DFT results

Crystal	Symmetry	System	Functional	Remark	RPBE activation energy for O2 dissociation from the gas phase [eV]
AuCu3-type Pd3Y	-	(111) facet	RPBE	on (111), with the saddle 1.26 eV below the gas	0.00
Pd5B2	C2/c	(100) facet	RPBE	on (100), nearest to B	0.42